Calculated properties

Ta2WAl in P4/mmm, neutral Al vacancy, 32-atom cell, from the pure elements | HSE06 (remark: doubtful: it includes the strain energy of another functional's geometry) | E_f 3.04 eV
TaNb₁₄Ir in Cmmm, orthorhombic, neutral missing Nb atom (v_Nb) (site 3 of 6), 32-atom cell, from the pure elements | PET-MAD-S 1.6 (machine-learned potential) | E_f 2.58 eV
TaSnS₃Se in P3m1, trigonal, neutral missing S atom (v_S) (site 1 of 3), 24-atom cell, from the pure elements | LDA (remark: doubtful: it includes the strain energy of another functional's geometry) | E_f 3.04 eV
Ga₇AlN₅P₃ in Pm, monoclinic, neutral native N interstitial (Nᵢ), 32-atom cell, from the pure elements | BEEF-vdW (remark: doubtful: it includes the strain energy of another functional's geometry) | E_f 2.87 eV
Y₂IrNiB₂N₂ in P4̄m2, tetragonal, neutral native Y interstitial (Yᵢ), 32-atom cell, from the pure elements | PET-OMat-S (machine-learned potential) | E_f 7.84 eV
Sc₆PtTe₂ in P31m, trigonal, neutral native Sc interstitial (Scᵢ), 27-atom cell, from the pure elements | BEEF-vdW (remark: doubtful: it includes the strain energy of another functional's geometry) | E_f 3.44 eV
TbFe₄Al₈ in I4/mmm, tetragonal, neutral interstitial H atom (Hᵢ), 26-atom cell, from the pure elements | PBEsol | E_f -0.26 eV
TiHf₄NbC₆ in P3m1, trigonal, neutral native C interstitial (Cᵢ), 48-atom cell, from the pure elements | WC (remark: doubtful: it includes the strain energy of another functional's geometry) | E_f 2.73 eV
Fe₅Al₂ in R3̄m, rhombohedral, neutral interstitial C atom (Cᵢ), 28-atom cell, Fe-rich | r2SCAN | E_f 1.37 eV
MgLaSb₂ in P4/nmm, tetragonal, neutral missing La atom (v_La), 64-atom cell, from the pure elements | MACE-MPA-0 (machine-learned potential) | E_f 2.65 eV
BaRhPt₂Ga₄ in R3̄m, rhombohedral, neutral missing Rh atom (v_Rh), 32-atom cell, from the pure elements | PBEsol | E_f 0.74 eV
W₃Ni₂N in P4₁32, cubic, neutral missing Ni atom (v_Ni), 24-atom cell, from the pure elements | optPBE-vdW (remark: doubtful: it includes the strain energy of another functional's geometry) | E_f 2.43 eV
RhZn2Ga in P4/mmm, neutral Ga vacancy, 32-atom cell, from the pure elements | r2SCAN (remark: doubtful) | E_f 0.75 eV
Y₆ScGaN₈ in P2/m, monoclinic, neutral missing N atom (v_N) (site 1 of 4), 32-atom cell, from the pure elements | r2SCAN | E_f 3.10 eV
Mg6Sn5Bi in C2/m, neutral Sn vacancy (site 1 of 3), 24-atom cell, from the pure elements | PET-MAD-S 1.6 (machine-learned potential) (remark: doubtful: it relaxed to a cell whose proportions differ from the given one's by over 8%) | E_f 0.57 eV
TaRhCuGa in F4̄3m, cubic, neutral missing Ta atom (v_Ta), 32-atom cell, from the pure elements | MS-PBEl (remark: doubtful: it includes the strain energy of another functional's geometry) | E_f 0.16 eV